| formula | case | functional | remark | energy relative to the separated atoms at R = 0.9 Å [eV] | energy relative to the separated atoms at R = 1 Å [eV] | energy relative to the separated atoms at R = 1.1 Å [eV] |
|---|---|---|---|---|---|---|
| pair of neutral La and Bi atoms in vacuum | lowest electronic state found, relative to the separate atoms | scalar-relativistic LDA | not checked against measurements | 605.8 | 387.7 | 253.9 |